Simulation summary

| Formula | System | Functional | Remark | H-Cl distance at the transition state (a bond that the reaction forms) [Å] | Sn-O distance at the transition state (a bond that the reaction forms) [Å] | O-H distance at the transition state (a bond that the reaction breaks) [Å] | Sn-Cl distance at the transition state (a bond that the reaction breaks) [Å] | Lower bound on the transition state's imaginary frequency [cm-1] | Zero-point correction to the transition-state energy (relative to the separated reactants) [eV] |
|---|---|---|---|---|---|---|---|---|---|
| OH-terminated amorphous SiO2 (4.1 OH nm⁻²) | reaction O-H* + SnCl4 → O-SnCl3* + HCl, A = 1.45 nm² per cell | r²SCAN+rVV10 | one patch of a glass that a learned potential made; the slab has a lower form | 1.56 | 1.98 | 1.21 | 3.19 | 85 | -0.12 |